DFT results

Compound & Space group & System & Functional & Result \\
\hline
ZrGe5P8 & I-4 & - & DFT (PBEsol) & volume per atom 19 Å^3/atom \\
Ca7Sb3O2 & I4/mmm & cell parameters taken from Ca7Bi3O2 & r2SCAN meta-GGA & C33 45.61 GPa; C44 33.45 GPa; Poisson's ratio (Voigt–Reuss–Hill average) 0.237; polycrystalline P-wave velocity 4.676 km s⁻¹; polycrystalline transverse sound velocity 2.744 km s⁻¹; elastic Debye temperature θ_D 309.0 K \\
B3AlP4 & Amm2 & - & DFT-LDA & volume per atom 13 Å^3/atom \\
MgCd2Zn4Te7 & R3m & under biaxial strain of +0.75% in the (0001) plane & DFT (PBEsol) & conduction-band effective mass 0.08 m₀ \\
LaAlTa2O8 & P2 & - & PBE0 & threshold energy for strong absorption (10 per micrometer) 6.404 eV; R(589 nm) 12.45 %; RI at 589 nm 2.090; Im(ñ) at 589 nm 0.000; RI at 193 nm 2.900; Im(ñ) at 193 nm 0.158 \\
TiIrCuAl5 & P3m1 & +3% biaxial strain parallel to (0001), zero out-of-plane strain & DFT-LDA & DOS within ~0.2 eV of E_F 0.499 states/eV per atom \\
C16H28CuN2O2 & C2/c & under biaxial strain of -2.25% in the (100) plane & LDA+U & total magnetic moment per atom 0.0 μB per atom \\
Sn5S2Se2Te & R3m & +1.6% biaxial strain in the (10-10) plane, other dimensions held & GAM & strain-induced change in total energy 2.004 meV per atom; avg. in-plane stress (+ = tension) 0.652 GPa \\
HfNb3O8 & R-3m & - & MACE-MPA-0 (machine-learned potential) & bulk modulus B_0 280 GPa \\
L12 TiCo3 & Pm-3m & - & DFT (PBEsol) & average band velocity magnitude at E_F 2.269 10⁵ m/s; largest local magnetic moment (spin contribution) 0.907 μ_B \\
lanthanum yttrium oxide & P-6m2 & - & HSE06 hybrid DFT & calculated energy band gap 3.2 eV \\
NaBrF2 & R-3m & - & r2SCAN meta-GGA & volume per atom 18 Å^3/atom \\